Computed values

formula & symmetry & case & functional & ¹⁷O quadrupole coupling constant [MHz] & Voronoi spin population of the atom [electrons] \\
\hline
monoclinic HfO$_{2}$ & P2$_{1}$/c & Nb–Zr complex ($\mathrm{Nb_{Hf}}$–$\mathrm{Zr_{Hf}}$), charge -1, spin 1, about C1 symmetry, nucleus: O with 1 Zr at 1.99 Å, 1 Hf at 2.07 Å and 1 Nb at 2.12 Å, 2.12 Å from the atom with the most spin & r2SCAN on HSE06 geometries & -1.27 & 0.071 \\